DFT results

compound, symmetry, case, method, ¹⁷O CQ [MHz], spin-up minus spin-down electron count in the atom's Voronoi cell [electrons]
monoclinic hafnium(IV) oxide, "P2_1/c, monoclinic", "technetium incorporated on the hafnium sublattice, charge +2, spin 1/2, about C1 symmetry, nucleus: O with 1 Tc at 2.00 Å and 3 Hf at 2.22 to 2.38 Å, 2.0 Å from the atom with the most spin", r²SCAN on HSE06 geometries, -5.09, 0.043